H4Si2C2OF2 [Imm2] was studied in r2SCAN+rVV10, where its mean atomic volume equals 10.7 A^3/atom.
Within r2SCAN, La2SiO5 [P21/c] is found to have an ion-clamped dielectric constant (r²SCAN) of 3.63.
A (001) slab of CuScTi10O22 [C2/m] was studied in r2SCAN+U (remark: with the H2O split), where its ΔE_ads(H2O) at a metal/metalloid cation site equals -1.19 eV.
Within derived from HSE06, and from the study of self-trapping (r2SCAN+rVV10, with the carrier's self-interaction removed), brizziite (sodium antimonate) is found to have a calculated band gap Eg less the depth of the STH state of 2.18 eV.
PbZn2Re2TeO14 [P-31c] was studied in r2SCAN+rVV10, where its modulus of rigidity equals 25 GPa and its Young's modulus E equals 65 GPa.
Within HSE06, BiTa6O10(AsO4)5 [P-4] is found to have a calculated band-gap energy of 3.06 eV.
Bi8Al2CrSi9O36 [Pm] was studied in r2SCAN, where its compression modulus equals 57 GPa.
GeTa2O6 [C2/c] was studied in r2SCANh, with faces that a learned potential relaxed and DFT didn't, where its 5 nm particle formation energy from slabs optimized with a machine learning potential rather than DFT equals -2.596 eV per atom.
Within r2SCAN, Ti4MoB2HTe [I4/mcm] is found to have a modulus of rigidity of 127 GPa and a Young's modulus E of 309 GPa.
YPd5Ag2Hg2 [Cmmm] was studied in r2SCAN, where its density equals 11.69 g/cc, its energy of cohesion equals 3.54 eV per atom and its density of states at the Fermi level equals 0.259 per eV per atom.
Within r2SCAN, a (10-11) slab of NaSrAs [P-62m] (remark: may be polar) is found to have a surface energy of 0.68 J m⁻².
Within r2SCAN, In17NbMo2TcO36 [P1] is found to have a compression modulus of 171 GPa.
Within r2SCAN, NaLi4CuAs2 [R3m] is found to have a net magnetic moment μ of 0.00 Bohr magnetons per atom.
LuY12Mg45 [R3m] was studied in r2SCAN, where its formation energy equals -0.06 eV per atom.
Mg2ScAl5Te5S6 [R-3m] was studied in HSE06+D3, where its net magnetic moment μ equals 0.00 Bohr magnetons per atom.
Within r2SCAN+rVV10, In8As6Te3 [P31m] is found to have a net magnetic moment μ of 0.00 Bohr magnetons per atom.
Within r2SCAN, a hydrogen interstitial defect in W35C37 [P-6m2] is found to have a binding energy of an extra hydrogen atom to the host lattice of -0.58 eV, a lattice volume expansion due to a single hydrogen interstitial of 2.0 Å^3 and a change in total magnetic moment of the cell on adding one H atom of 0.00 Bohr magnetons.
Within r2SCAN+rVV10, Cs2Sb3As3Te [P-1] is found to have a density of 4.61 g/cc, a signed distance to the hull of all other phases (positive above) of 98 meV atom⁻¹ and an energy of cohesion of 2.75 eV per atom.
Ta2Si3As [Pmma] was studied in r2SCAN, where its mean atomic volume equals 17.2 A^3/atom.
Within r2SCAN, PaCo3 [P63/mmc] (elements: metals) is found to have a formation energy of the most stable exchange antisite pair of 2.67 eV.
Within r2SCAN+rVV10, Rb2SnTe3 [P-1] is found to have a Wulff-averaged surface energy of 0.20 J m⁻², an area fraction of the dominant facet family in the Wulff shape of 17 %, a Wulff shape flatness of 1.27, a crystal elongation from the Wulff construction of 1.23, an equilibrium morphology sphericity of 0.90 and a formation energy of a 5 nm nanoparticle of -0.755 eV per atom.
A (110) slab of chalcopyrite copper aluminum disulfide was studied in RPBE, where its Ead of H using RPBE equals 0.60 eV.
Within r2SCAN, a neutral oxygen monovacancy in Ag2Pd2O7 [Fd-3m] (O-rich chemical potentials) is found to have a ΔEf of 0.45 eV.
Within r2SCAN, a (101) slab of Li4SrO [Pmmm] is found to have a work function φ of 2.62 eV.